{"compound": "amorphous silicon nitride with excess silicon and 13 at.% incorporated H (SiN:H, simulated as Si52N56H16)", "system": "one NH3 molecule", "method": "rev-vdW-DF2 on r2SCAN+rVV10 geometries", "remark": "not checked against measurements; the glass is a bond-switching model; for the intact gas, which may also react with the glass", "solution energy at the lowest site (from the free gas, negative if bound, median over 5 cells) [eV]": -0.51}
{"compound": "glassy Y2O3", "system": "one triplet O2 molecule", "method": "PBE0-D3(BJ) on r2SCAN+rVV10 geometries", "remark": "not checked against measurements; a learned potential made the glass; the search can miss sites where the gas takes an electron or reacts; in some cells counted from a lower form of the glass, or the gas is partly an ion, which semilocal DFT favours, or some of the gas's spin passes to the glass, or another electronic state may be lower", "solution energy at the lowest site (from the free gas, negative if bound, median over 5 cells) [eV]": 0.80}
{"compound": "glassy TiSi2O6", "system": "one He atom", "method": "rev-vdW-DF2 on r2SCAN+rVV10 geometries", "remark": "not checked against measurements; a learned potential made the glass; in some cells counted from a lower form of the glass", "solution energy at the lowest site (from the free gas, negative if bound, median over 5 cells) [eV]": -0.05}
{"compound": "glassy InGaZnO4", "system": "one N2 molecule", "method": "r2SCAN+rVV10", "remark": "not checked against measurements; a learned potential made the glass", "solution energy at the lowest site (from the free gas, negative if bound, median over 5 cells) [eV]": 1.10, "solution energy at the lowest site with zero-point energy (from the free gas, negative if bound, median over 5 cells) [eV]": 1.17}